{"formula": "amorphous Ga-Zn oxide (Ga:Zn = 5:1)", "case": "O atom (bonded to 3 Ga; 3.23 Å from the defect) at interstitial H (charge +1; as a hydroxyl; nearest metals Ga at 2.5 Å, Ga at 2.5 Å, Zn at 2.6 Å, Zn at 2.9 Å and Ga at 3.1 Å)", "xc": "LAK on r2SCAN geometries", "remark": "such values missed their lab check; a learned potential made the glass", "quadrupole coupling C_Q of ¹⁷O [MHz]": 4.43}